DFT results

| compound | space group | system | theory | remark | result | measured |
|---|---|---|---|---|---|---|
| AgCuCl<sub>2</sub> | No. 156 | - | PET-MAD-S 1.6 (machine-learned potential) | - | volume 22.2 Å^3/atom | - |
| SrMgAlTaO<sub>6</sub> | No. 216 | - | r2SCAN meta-GGA | doubtful | directionally averaged hole effective mass (harmonic mean) 1.283 m₀ | - |
| Ca2CdC3N6 | C2/m | - | rev-vdW-DF2 | - | conduction-band effective mass 0.94 m₀ | - |
| Hf<sub>2</sub>TiN<sub>3</sub> | No. 139 | substitutional tin impurity at the hafnium site (SnHf), 1 in 10 | PET-MAD-S 1.6 (machine-learned potential) | - | ΔE<sub>sub</sub> 5.76 eV | - |
| C54 titanium disilicide | No. 70 | (001)-oriented surface, 6.4 Å film | DFT (PBE) | - | density of electronic states g(E) within roughly 0.2 eV on either side of the Fermi level 0.878 states/eV per atom | - |
| caesium hexafluorobismuthate | No. 148 | (11-20)-oriented surface, 8.0 Å film | DFT (PBEsol) | - | ionization potential (IP) 9.65 eV | - |
| In<sub>2</sub>Al<sub>3</sub>As<sub>5</sub> | No. 8 | neutral arsenic vacancy (VAs) (site 4 of 5), 30-atom cell, from the pure elements | revPBE | doubtful: it includes the strain energy of another functional's geometry | E<sub>form</sub> 1.47 eV | - |
| zincblende gallium bismide | - | substitutional titanium impurity at the gallium site (TiGa), 1 in 16 | DFT (PBE) | - | cell parameter a 6.458 angstrom; average bond length at the dopant site (4 nearest neighbors) 2.788 angstrom; volumetric strain based on volume per atom 0.265 % | - |
| CdSnSb<sub>2</sub> | No. 156 | - | PET-OMat-S (machine-learned potential) | - | lowest zone-centre optic mode frequency (negative when imaginary) 24.23 cm^-1 | - |
| SnPt<sub>3</sub>S<sub>3</sub>Se<sub>3</sub>Te<sub>2</sub> | No. 6 | - | DFT (PBEsol) | doubtful: the cell and its end members may not have kept one structure | E<sub>mix</sub> (ref. Pt<sub>4</sub>S<sub>3</sub>Se<sub>3</sub>Te<sub>2</sub> and Sn<sub>4</sub>S<sub>3</sub>Se<sub>3</sub>Te<sub>2</sub>, both Pm) 15.31 meV/atom | - |
| lanthanum aluminium oxide | No. 140 | (100)-oriented surface, 8.1 Å film | HSE06@PBE | - | calculated bandgap energy 5.53 eV | bulk LaAlO3 (perovskite, R-3c): band gap = 5.6 eV |
| lead(II) oxalate | No. 2 | ultrathin sheet, 1 layer | HSE06@PBE | - | CBM depth below vacuum 2.36 eV | - |
| YBi<sub>2</sub>SbS<sub>6</sub> | No. 8 | - | PET-OMAD-S+D3(BJ) (machine-learned potential) | - | bulk modulus B<sub>0</sub> 43 GPa | - |
| B2 RuZr | - | (110)-oriented surface, 13.7 Å film | DFT (PBEsol) | - | surface formation energy 2.32 J m⁻² | - |
| In2GaP3 | P3m1 | Pb substituting for In (site 2 of 2), 1 in 8 | MACE-MPA-0 (machine-learned potential) | - | ΔE<sub>sub</sub> 1.33 eV | - |
| fcc nickel | - | (001)-oriented surface, 12.1 Å film | DFT (PBEsol) | - | total magnetic moment per atom 0.68 μB/atom | - |
| YbMg<sub>2</sub>Bi<sub>2</sub> | No. 164 | neutral bismuth vacancy (VBi), under -1.2% of biaxial strain in the (0001) plane, 30-atom cell, from the pure elements | DFT (PBE) | doubtful | E<sub>form</sub> 2.64 eV | - |
| rutile VO2 | P42/mnm | (100) surface, 9.1 Å film | DFT (PBEsol) | - | surface formation energy 0.71 J m⁻² | - |
| CoAg | P-6m2 | (11-20) surface, 6.7 Å film | DFT (PBEsol) | - | E<sub>vac</sub> − E<sub>F</sub> 4.39 eV | - |
| TiNbC | No. 156 | - | PET-MAD-S 1.6 (machine-learned potential) | without LO-TO splitting | maximum zone-center phonon frequency (no LO-TO splitting) 603 cm^-1 | - |
| KNaPd<sub>4</sub>O<sub>6</sub> | No. 160 | - | MACE-MPA-0 (machine-learned potential) | - | VRH shear modulus G 14.90 GPa; Hill-averaged Young's modulus 40.36 GPa; highest Gamma-point phonon wavenumber of the calculated cell 478.7 cm^-1; E<sub>mix</sub> (ref. KPd<sub>2</sub>O<sub>3</sub> and NaPd<sub>2</sub>O<sub>3</sub>, both R-3m) 14.71 meV/atom; polycrystalline Poisson's ratio ν (Hill average) 0.354 | - |
| Ti4FeCo3 | Im-3m | - | DFT (PBEsol) | - | mass density 6.997 g cm⁻³; avg. NN distance r<sub>NN</sub> 2.538 angstrom; cell parameter a 5.861 angstrom; mean separation ⟨d⟩ between iron and its 8 closest neighbors 2.538 angstrom; mean separation ⟨d⟩ between cobalt and its 8 closest neighbors 2.538 angstrom | - |
| TiSnS<sub>4</sub> | - | slab model of the (110) surface, about 8 Å thick (on the ordered crystal's own axes), with Te for the outermost S | DFT-LDA | - | CBM depth below vacuum 5.66 eV | - |
| Ga<sub>6</sub>Te<sub>5</sub>Se | - | ultrathin sheet | DFT (PBEsol) | - | mean 2D Young's modulus 60.41 N/m | - |